Calculated properties

vdW-DF-cx run on YSc2GaN4 (C2/m) finished: average electron effective mass = 0.23 m₀